First-principles data

Ir(111) in contact with TiO2-terminated SrTiO3(001); r²SCAN+rVV10; spacing 2.15 Å
BaZr0.75Ti0.25O3/Ba0.5Ca0.5Zr0.5Sn0.5O3 heterojunction on a (001) BaZr0.75Ti0.25O3 substrate; a dielectric-dependent hybrid + spin-orbit coupling; hole barrier from the first layer into the second 0.499 eV; theoretical first layer's gap 4.255 eV; theoretical second layer's gap 6.144 eV